Calculated properties

According to optB86b-vdW, Ti4Ni2O (space group No. 227) has a bulk modulus K of 179 GPa.
Measurements on BiVO4 (C2/c) find a bulk modulus of 150 GPa. At the PBE, Reuss's bound, as under hydrostatic pressure level, tetragonal zircon BiVO4 (space group I41/amd) shows a bulk modulus K of 103 GPa.
As measured, RhAs3 (Im-3) has a bulk modulus of 130 GPa (skutterudite). At the B3LYP level, RhAs3 (space group Im-3) shows a bulk modulus K of 113 GPa.
Experimentally, CsBr (Pm-3m) has a bulk modulus of 15.93 GPa (cesium chloride, single crystal, from stiffness constants). According to PET-MAD, Reuss's bound at 300 K, on a structure that the potential relaxed and DFT didn't, B2 cesium bromide has a bulk modulus K of 12 GPa.